Computed values

[r2SCAN meta-GGA] Cs3KP2O6F2 in #31: mean separation ⟨d⟩ between cesium and its 7 closest neighbors = 3.148 Å